First-principles data

At the r2SCAN level, PdAlIrO6 [P-31c, No. 163] shows a density of states at the Fermi energy of 0.32 per eV per atom.